r2SCAN+U+rVV10 predicts that MnNaRbCl4 [P21/m] has a net magnetization of 0.0 μ_B/atom. r²SCAN predicts that Al12Ga3Zn [P4/mmm] has a volume-normalised absorption cross-section of a small spherical particle in water over 400–700 nm of 2.4 μm²/μm³ and a volume-normalised absorption cross-section of a small spherical particle in water over 700–1350 nm of 1.0 μm²/μm³. r2SCAN shifted to the HSE06 gap gives KYbP2O7·2H2O [P21/c] an E_onset (direct absorption, α = 1/μm) of 4.80 eV, a computed optical absorption onset relative to Eg of 0.03 eV, an E_onset (direct absorption, α = 10/μm) of 11.19 eV, an α_dir(589 nm) of 0.00 per μm and a limiting efficiency of a 0.5-micrometre-thick solar cell based on the direct absorption spectrum of 0.0 %. r²SCAN predicts that InPd2Sr5 [I4/mcm] (remark: metallic, and in good metals electrons carry most of the heat) has a K/μ of 1.92, a longitudinal sound velocity vL of 3.28 km s⁻¹, a vt of 1.82 km s⁻¹, an average sound velocity of 2.02 km s⁻¹, a Debye temperature (ΘD) of 186 K and a minimum lattice contribution to the thermal conductivity of 0.37 W/mK. r²SCAN predicts that GaNi2LaSb [P4/nmm] has a Sb 5p projected DOS at the Fermi level (states/eV per Sb atom) of 0.28. r²SCAN predicts that Sn2Cu9Ca [P4/mbm] has a mean net atomic charge of Ca from Bader analysis of 1.40 e, a mean net atomic charge of Cu from Bader analysis of -0.17 e and a mean net atomic charge of Sn from Bader analysis of 0.08 e. r²SCAN gives NiNbTa [Fmmm] a computed E_gap with SO coupling of 0.00 eV. r²SCAN predicts that Tl3LiO4 [I-42m] has a zz component of the Li electric-field-gradient tensor in its principal axis system of -0.136 ×10²¹ V/m², an EFG asymmetry parameter η at the Li site of 0.00, a modulus of the lithium nuclear quadrupole coupling e²Qq/h of 0.132 MHz, a highest nuclear quadrupole resonance frequency of lithium of 0.066 MHz, a zz component of the O electric-field-gradient tensor in its principal axis system of -8.84 ×10²¹ V/m² and an EFG asymmetry parameter η at the O site of 0.85. r²SCAN predicts that ZnCo2La5 [I4/mcm] has a largest local spin moment inside an integration sphere of 1.19 Bohr magnetons and an energy by which the best altermagnetic configuration is favored over the best non-altermagnetic one of -26 meV per magnetic atom. r²SCAN predicts that Ga2SrGe [Pnma] has a volume-normalised absorption cross-section of a small spherical particle in water over 400–700 nm of 13 μm²/μm³ and a volume-normalised absorption cross-section of a small spherical particle in water over 700–1350 nm of 3.5 μm²/μm³. r2SCAN+U+rVV10 predicts that Ag3VCl7 [Cm] has an atomic volume of 24 Å³/atom. r²SCAN predicts that PdIr3Y4 [P4/mmm] has an ε2^inter(0.5 eV) of 75, an ε2^inter(0.75 eV) of 59, an ε2^inter(1 eV) of 41, an ε2^inter(1.25 eV) of 27, an ε2^inter(1.5 eV) of 19 and an ε2^inter(2 eV) of 9.6.